First-principles data

C on O's site near the interface of amorphous HfO2 on amorphous In2O3, 6.4 Å into the amorphous In2O3 from interface 1 by HSE (remark: one site in one model; one charge is only metastable; includes a wider rearrangement of the stack; a lower state of another sort isn't counted; an unsure charge correction; this method missed its lab check) => (+6/+5) charge transition level above the a-In2O3 VBM 4.43 eV